{"formula": "step in which adsorbed CHCHC and adsorbed O react to give adsorbed CCHC and adsorbed OH on Ru(0001)", "xc": "rev-vdW-DF2", "C-H distance in the transition state (breaking bond) [Å]": 1.53, "H-O distance in the transition state (forming bond) [Å]": 1.27, "magnitude of the transition state's imaginary frequency (rigid slab) [cm-1]": 1680, "net Bader charge on the adsorbate in the transition state [e]": -1.56, "zero-point correction to the forward barrier [eV]": -0.17}